First-principles data

rhombohedral CoFe (R-3m)
functional: DFT (PBE)
magnetic moment: 2.00 μB/atom
observed: CoFe (Pm-3m): saturation moment per atom = 2.42 μB (ordered alloy)

rhombohedral NiFe (R-3m), (11-20) facet, film thickness 6.2 Å
functional: DFT (PBE)
magnetic moment: 1.73 μB/atom

CuAu-type NiPt
functional: DFT (PBEsol)
magnetic moment: 0.55 μB/atom
observed: NiPt (disordered, Fm-3m): saturation moment per atom = 0.25 μB (disordered, vibrating sample magnetometer)

orthorhombic TiCrTa2O8 (Imm2)
functional: BLYP
magnetic moment: 0.32 μB/atom